{"compound": "Cu1 N2 Nb1", "space_group": "R-3m, no. 166", "method": "HSE06 hybrid DFT", "volume [Å³ per atom]": 12.3}
{"compound": "Hg1 Na2 S4 Sn1", "space_group": "Pc, no. 7", "method": "DFT (PBE)", "volume [Å³ per atom]": 28.2}